First-principles data

Formula; Symmetry; Case; Theory; Remark; Result
orthorhombic CsTcO4 (caesium pertechnetate); Pnma; electron transport; r²SCAN + spin-orbit coupling; The electrons are so heavy that they may hop rather than move in bands, which the calculation assumes; "300 K Seebeck coefficient when doped to 1e+18 carriers per cubic centimeter -697 μV/K; 300 K Seebeck coefficient when doped to 1e+19 carriers per cubic centimeter -499 μV/K; 300 K Seebeck coefficient when doped to 1e+20 carriers per cubic centimeter -307 μV/K; 300 K Seebeck coefficient when doped to 1e+21 carriers per cubic centimeter -149 μV/K"
orthorhombic Co3VSe2S2; Cmm2; -; hybrid DFT (HSE06); -; "optical dielectric constant 13.3; refractive index 3.65; birefringence 0.994; sub-gap reflectivity R 0.325; electronic polarizability volume 30.1 Å³ per formula unit"